r²SCAN gives BaAg$_2$Bi$_2$ [I4/mmm] an E$_{form}$ of -0.5 eV atom⁻¹.